DFT results

Formula  Space group  System  Method  Remark  Result
ordered In$_{0.8}$Ga$_{0.2}$As$_{0.4}$Sb$_{0.6}$  Cm, #8  (010) surface, 6.7-Å-thick slab  DFT (r2SCAN)  -  electron affinity 4.42 eV
Pb2HfTiO6  I4mm  Sb substituting for Pb, 1 in 8  DFT (PBEsol)  doubtful: the moment doesn't fit the electron count, so bands are partly filled on this k-mesh  net spin moment of the cell 0.709 μB; largest spin moment on one atom 0.525 μB
GeP (germanium phosphide)  C2/m, #12  2D form, 3 layers thick  HSE06@PBE  -  ionization potential 4.94 eV
BN (boron nitride)  -  neutral nitrogen vacancy ($\mathrm{V_{N}}$) in a sheet, 32-atom supercell  DFT (LDA)  -  calculated widest gap near the Fermi level 2.772 eV; calculated gap between filled and empty levels 0.218 eV
A15 niobium-germanium  -  bismuth substituting for germanium ($\mathrm{Bi_{Ge}}$), on 1 of 8 sublattice sites  optB86b-vdW  doubtful  density of states within about 0.4 eV of the Fermi level 0.976 states/eV per atom
PbGeSTe  R3m, #160  indium substituting for lead ($\mathrm{In_{Pb}}$), on 1 of 7 sublattice sites  PET-MAD-S 1.6 (machine-learned potential)  -  substitution energy 0.29 eV
Hf5Zr  P-6m2  Sc substituting for Hf (site 2 of 3), 1 in 20  DFT (PBE)  -  density of states within about 0.4 eV of the Fermi level 0.835 states/eV per atom
ordered Hf$_{0.5}$Zr$_{0.5}$STe  Pm, #6  2D form, 1-layer slab  DFT (r2SCAN)  doubtful: the k-mesh, or the interpolation on it, may be too coarse  density of states within about 0.2 eV of the Fermi level 0.147 states/eV per atom
ordered AlAs$_{0.5}$Sb$_{0.5}$  P$\bar{4}$m2, #115  tellurium substituting for arsenic ($\mathrm{Te_{As}}$), on 1 of 8 sublattice sites  DFT (PBE)  -  calculated widest gap near the Fermi level 0.811 eV; calculated gap between filled and empty levels 0.000 eV
ordered Sn$_{0.25}$Ge$_{0.5}$Si$_{0.25}$O$_2$  Pmmm, #47  neutral germanium vacancy ($\mathrm{V_{Ge}}$) (site 2 of 2), 36 atoms per supercell, pure elements as reference  DFT (PBE)  -  defect formation energy 10.67 eV
ordered LiTa$_{0.5}$Nb$_{0.5}$O$_3$  R3, #146  neutral lithium vacancy ($\mathrm{V_{Li}}$) (site 2 of 2), 40-atom supercell  SCAN  -  calculated widest gap near the Fermi level 3.628 eV; calculated gap between filled and empty levels 0.000 eV
Al$_6$SbAs$_4$P  Cm, #8  -  GFN1-xTB (tight binding)  -  volume 22.1 Å³ per atom